ordered PtNiGe₀.₅Si₁.₅ [P4mm, tetragonal], (001) in-plane biaxial strain of +2%, no out-of-plane cell relaxation by GGA-PBE → average distance from each atom to its closest neighbor 2.359 angstrom, shortest Pt–X distance (X in the first shell) 2.407 angstrom, longest center-to-vertex distance in the Pt coordination polyhedron 3.018 angstrom
Cu₃Ni [R-3m, rhombohedral], (0001) in-plane biaxial strain of +2%, no out-of-plane cell relaxation by GGA-PBEsol → average distance from each atom to its closest neighbor 2.509 angstrom, shortest Ni–X distance (X in the first shell) 2.497 angstrom, longest center-to-vertex distance in the Ni coordination polyhedron 2.545 angstrom
GeSi₂O₆ [C2, monoclinic], (001) in-plane biaxial strain of -4.5%, no out-of-plane cell relaxation by GGA-PBEsol → average distance from each atom to its closest neighbor 1.636 angstrom, shortest Si–X distance (X in the first shell) 1.620 angstrom, longest center-to-vertex distance in the Si coordination polyhedron 1.630 angstrom
IrPtSi2 [P21/m], +2% biaxial strain in the (010) plane, other dimensions held by GGA-PBE → average distance from each atom to its closest neighbor 2.440 angstrom, shortest Ir–X distance (X in the first shell) 2.427 angstrom, longest center-to-vertex distance in the Ir coordination polyhedron 3.092 angstrom
Al₂GaSc₃N₆ [Cm, monoclinic], shear strain of +1.12% between the [100] and [001] directions by GGA-PBEsol → average distance from each atom to its closest neighbor 1.956 angstrom, shortest Sc–X distance (X in the first shell) 2.029 angstrom, longest center-to-vertex distance in the Sc coordination polyhedron 2.163 angstrom
ordered Sn₀.₂₅Si₀.₇₅ [R-3m, rhombohedral], at the lattice parameters of GeSi₃ by GGA-PBE → average distance from each atom to its closest neighbor 2.335 angstrom, mean distance between the tin site and the 4 closest atoms 2.470 angstrom
SnSiO4 [C2] by GGA-PBEsol → average distance from each atom to its closest neighbor 1.712 angstrom, cell length a 5.306 angstrom, unit-cell parameter b 9.150 angstrom, unit-cell parameter c 8.971 angstrom, cell angle beta (conventional cell) 92.97 degrees
CaHfPd4P4 [C2/m], +2% uniaxial strain along [010], other dimensions held by GGA-PBE → average distance from each atom to its closest neighbor 2.433 angstrom, shortest Pd–X distance (X in the first shell) 2.350 angstrom, longest center-to-vertex distance in the Pd coordination polyhedron 3.044 angstrom
RuPtPdNi [Pmmm], +4.5% shear strain between [001] and [010] by GGA-PBEsol → average distance from each atom to its closest neighbor 2.607 angstrom, shortest Pt–X distance (X in the first shell) 2.607 angstrom, longest center-to-vertex distance in the Pt coordination polyhedron 2.727 angstrom
Ti₄GaC₂Bi [P-6m2, hexagonal], +1.5% [0001] uniaxial strain, lateral dimensions fixed by GGA-PBE → average distance from each atom to its closest neighbor 2.354 angstrom, shortest Ga–X distance (X in the first shell) 2.889 angstrom, longest center-to-vertex distance in the Ga coordination polyhedron 3.187 angstrom
W₃GeSi₅ [Cm, monoclinic], shear strain of +3% between the [001] and [010] directions by GGA-PBE → average distance from each atom to its closest neighbor 2.600 angstrom, shortest Si–X distance (X in the first shell) 2.588 angstrom, longest center-to-vertex distance in the Si coordination polyhedron 2.724 angstrom
Pb₇SeTe₆ [C2/m, monoclinic], (001) in-plane biaxial strain of +1.6%, no out-of-plane cell relaxation by GGA-PBEsol → average distance from each atom to its closest neighbor 3.197 angstrom, shortest Pb–X distance (X in the first shell) 3.126 angstrom, longest center-to-vertex distance in the Pb coordination polyhedron 3.293 angstrom